Computed values

Calculations on ThCr2Si2-type SrPd2Sb2 [I4/mmm] (+1.5% biaxial strain in the (001) plane) with PET-MAD-S 1.6 (machine-learned potential) yield an energy relative to the unstrained cell of 2.721 meV/atom and a mean in-plane stress, positive in tension of 1.217 GPa.

With Tersoff (force field), we obtain for wurtzite SiGe [P63mc] (+2.4% uniaxial strain along [11-20]) an energy relative to the unstrained cell of 5.525 meV/atom and a uniaxial stress, positive in tension of 3.474 GPa.

With PET-OMat-S (machine-learned potential), we obtain for Cr1 O2 Pd1 [C2/m] (-1.5% uniaxial strain along [010]) (remark: doubtful: it relaxed to a cell whose proportions differ from the given one's by over 8%) an energy relative to the unstrained cell of 1.583 meV/atom and a uniaxial stress, positive in tension of -2.889 GPa.

With SevenNet-l3i5 (machine-learned potential), we obtain for Ce2 Ni1 Si3 [P-6m2] (+3% uniaxial strain along [11-20], other dimensions held) an energy relative to the unstrained cell of 8.758 meV/atom and a uniaxial stress, positive in tension of 4.729 GPa.

With DFT-PBE, we obtain for Br1 Cl1 K2 [R-3m] (+0.8% biaxial strain in the (0001) plane) an energy relative to the unstrained cell of 0.280 meV/atom and a mean in-plane stress, positive in tension of 0.181 GPa.

With SevenNet-0 (machine-learned potential), we obtain for a sheet of PbSnCl4 (+2% uniaxial strain along a shortest lattice vector) an energy relative to the unstrained cell of 0.784 meV/atom and a uniaxial stress, positive in tension of 0.234 N/m.

With PBE+D3(BJ), we obtain for Nb1 S7 Se1 W3 [Pm] (-1.5% uniaxial strain along [010]) an energy relative to the unstrained cell of 2.867 meV/atom and a uniaxial stress, positive in tension of -3.439 GPa.

Calculations on WO3 [P4/nmm] (-0.5% biaxial strain in the (100) plane) with PBE+SOC (remark: doubtful: it includes the strain energy of another functional's geometry) yield an energy relative to the unstrained cell of 2.756 meV/atom.